First-principles data

| crystal | case | theory | remark | result |
|---|---|---|---|---|
| the gas-phase reaction Al(C2H5)2(dmap) → Al(CH3N(CH3)CHCH(CH3)O)(C2H5) + C2H6 | dmap: 1-dimethylamino-2-propoxide | r2SCAN-D4//PBE0-D3(BJ) | the same calculation in ωB97M-V missed its lab check on main-group barriers | activation enthalpy at 298 K (one step) 233.0 kJ/mol |
| amorphous InGaZnO4 with a surface OH density of 6.9 nm⁻² | surface O atom (bonded to H and 2 Ga; 1.8 Å below the adsorbate-free surface's top heavy atom) beside reacted F2 (split into F (on Ga and Zn) and F (on Ga)), θ = 0.86 nm⁻² | r2SCAN+rVV10 | one small patch, and a learned potential made the glass; the surface is metastable, as it has a lower form; other products may be lower | bond length O-H 0.97 Å; shortest bond length O-Ga 1.89 Å; longest bond length O-Ga 2.26 Å |
| aqueous half-reaction [Ce(HO2)(H2O)7]³⁺ + e⁻ ⇌ [Ce(HO2)(H2O)6]²⁺ + H2O | ligand, in any protonation state: peroxide | PBE0-D3(BJ)/SMD//B3LYP-D4 with no outer waters and a literature proton hydration energy | the same calculation in ωB97M-V/SMD missed its lab check; the method's mean absolute error on like measurements is 0.38 V | standard reduction potential vs SHE 1.75 V |
| bare C54-TiSi2(001) | tetrakis(dimethylamido)hafnium adsorbed on a full inhibitor layer of (dimethylamino)trimethylsilane (bound by SiMe3(NMe2) → SiC3H9* + C2H6N*; 1.3 per nm²), 1.57 nm² cell, gas at 10 Pa | transition-state theory on r2SCAN+rVV10 | not checked against measurements; the slab has a lower form; with estimated vibrations | log10 of the equilibrium fractional coverage by the intact molecule, ignoring reactions (250 °C) -9.2 |
| a-InGaZnO (In:Ga:Zn = 10:1:1) | O atom (neighbours In at 2.17 Å (which has 4 O), In at 2.18 Å (6 O), In at 2.21 Å (6 O), In at 2.39 Å (6 O); 3.0 Å from the defect) at an O vacancy (charge +1; the missing O was bonded to 3 In; nearest metals In at 2.0 Å, In at 2.2 Å, In at 2.3 Å, In at 3.1 Å and In at 3.6 Å) | r2SCAN meta-GGA | a learned potential made the glass; it may ionize in a larger cell; this form is never the stable one in HSE06 | net s spin on the atom (in its PAW sphere) 0.005 electrons; net p spin on the atom (in its PAW sphere) 0.037 electrons |
| amorphous In2O3 | O atom (bonded to 4 In at 2.15 to 2.34 Å), defect-free, quenched sample 1 | LAK on r2SCAN geometries | such values missed their lab check; a learned potential made the glass | quadrupole coupling C_Q of ¹⁷O 4.40 MHz |
| bare Si(001)-2×1 | band of the bend of SiH bonded to two Cl and Ge (the higher in wavenumber of 2 such; one mode per cell) at the reacting site after the step SiH2Cl2(g) → SiHCl2* + H* (at neighbouring atoms of two dimers in one row (bare Ge and bare Ge)), A_cell = 2.4 nm² | r2SCAN+rVV10 | the product may have lower forms | harmonic wavenumber 776 cm-1 |
| amorphous In-Ga-Zn oxide (In:Ga:Zn = 2:1:1) | Zn atom (bonded to 4 O; 3.91 Å from the defect) at an O vacancy holding two H (charge +2; as one H on metal and a hydroxyl; the missing O was bonded to 2 In and 2 Zn; nearest metals Zn at 1.9 Å, In at 2.2 Å, In at 2.2 Å, Zn at 2.6 Å and Zn at 3.5 Å) | r2SCAN meta-GGA | not checked against measurements; a learned potential made the glass; without the cell's charged background, about 0.2 eV higher per unit of positive charge; with the core hole its sign may differ | initial-state Zn 1s binding-energy shift (relative to its element's mean in the defect-free film) 0.22 eV; initial-state Zn 1s binding-energy shift (relative to the same atom without the defect) 0.19 eV |